{"compound": "Sc-Zn-Al compound Sc3Zn4Al2", "space_group": "C2/m", "system": "(010)-oriented surface, film thickness 8.6 Å", "method": "GGA-PBEsol", "density of states N(E) averaged over approximately EF ± 0.2 eV [states/eV per atom]": 0.930}
{"compound": "BaH2TeO2F4", "space_group": "Pmn21", "system": "(100)-oriented surface, film thickness 12.3 Å", "method": "HSE", "EA [eV]": 1.52}
{"compound": "magnesium gallium tin nitride (MgGa2SnN4)", "space_group": "I-42m", "system": "In-on-Sn substitution, 1 out of 4", "method": "r2SCAN+D3(BJ)", "remark": "doubtful: it includes the strain energy of another functional's geometry", "substitutional energy [eV]": 1.76}
{"compound": "Mg2IrCu3", "space_group": "R-3m", "method": "LDA", "density of states N(E) averaged over approximately EF ± 0.4 eV [states/eV per atom]": 0.414}
{"compound": "Ti6C3O2", "space_group": "C2/m", "method": "AM05", "remark": "doubtful: it includes the strain energy of another functional's geometry", "heat of formation [eV atom⁻¹]": -1.64}
{"compound": "FeCu3O6", "space_group": "Cmmm", "method": "BEEF-vdW", "remark": "not the ground state", "density of states N(E) averaged over approximately EF ± 0.4 eV [states/eV per atom]": 0.567, "spin polarization near the Fermi level [%]": 8.01, "largest local spin magnetic moment μ_spin [μ_B]": 3.019}
{"compound": "barium lanthanum ruthenium oxide (Ba2LaRuO6)", "space_group": "R-3", "system": "neutral Co interstitial defect, 30-atom supercell", "method": "GGA-PBEsol", "remark": "not the ground state", "net spin magnetization integrated over the cell [μ_B]": 8, "largest local spin magnetic moment μ_spin [μ_B]": 1.513}
{"compound": "Ru5Rh", "system": "(100) film, about 12 Å thick ({10-11} on the underlying hexagonal axes), with Ni for the outermost Ru", "method": "HSE", "computed band-gap energy [eV]": 0.00}